r2SCAN gives N interstitial at the coincidence-site-lattice interface between RuAl(110) and Ta-terminated TaN(0001) with the WC structure (1.51 nm² of interface per solute atom, surface cell ratio 6:10, relative rotation 24.7°, residual TaN strain 1.6% / -0.5%) (remark: not checked against measurements; an idealized interface, with no sites tried inside the TaN; its electronic state is unsure; the host has moments that may be an artifact; the conductor would break within itself first) an interstitial-solute segregation energy to the RuAl fracture surface from bulk RuAl (negative for favorable segregation) of -1.39 eV. r2SCAN gives F in an interstitial site at the commensurate RuAl(110)/TiN(111) interface with N termination on the TiN side (1.64 nm² of interface per solute atom, surface cell ratio 13:21, relative rotation 11.3°, residual TiN strain 1.7% / -1.2%) (remark: not checked against measurements; an idealized interface, with no sites tried inside the TiN; a lower, rearranged form isn't counted; the host has moments that may be an artifact) an E_FS^seg, bulk RuAl interstitial site to TiN fracture surface (negative if bound) of -4.81 eV.